Simulation summary

* In3Ga5Se6S2 (Pm), neutral point defect In_Ga (site 2 of 5), calculated in a cell of 32 atoms: DD-RSH-CAM computed maximum gap around the Fermi energy 1.882 eV, computed energy separation between the highest filled and lowest empty states 1.882 eV
* Sr2Au3Bi (Fmmm), neutral point defect V_Au (site 2 of 2), supercell size: 36 atoms, reference: pure elements: DFT (r2SCAN) E_f 1.02 eV
* CdC4N2H4Cl2 (C2/m), point defect Te_Cl, substituted fraction x = 1/4: hybrid DFT (HSE06) ΔE_sub 2.82 eV
* CuMnBiSe3 (P21/m), (010) surface, 3.9 Å film: PBEsol+DMFT (remark: not the ground state) largest screened d-shell local moment in the paramagnetic phase 4.775 μ_B, largest instantaneous d-shell magnetic moment 4.799 μ_B
* Au3CuGa2 (Pmmn): r2SCAN-L computed band gap Eg 0.00 eV
* H4CoO2Br2 (C2/m): DFT-PBEsol largest on-site spin moment 2.426 μ_B
* BaMg2Sn2 (P4/nmm): DFT-PBEsol DOS near EF (about ±0.4 eV) 0.283 states/eV per atom
* Gd2Ge2O7 (P1), Si substituting for Ge (site 4 of 4), 1 in 8: DFT-PBEsol ΔE_sub -3.46 eV